Calculated properties

Compound  Case  Theory  Remark  Reverse barrier [eV]
a Si dangling bond (backed by two Si and one Ge) near the interface of HfO2/SiO2 on Si0.75Ge0.25(001) strained to Si  0.4 Å into the Si0.75Ge0.25 from interface 1, the upper (001) face of Si0.75Ge0.25 against SiO2, total charge 0, reaction: Si-H + H2O → Si-OH + H2  r²SCAN+rVV10  one path at one site in one model; more than one step, with one saddle converged; the products have a lower arrangement; not checked against measurements  1.46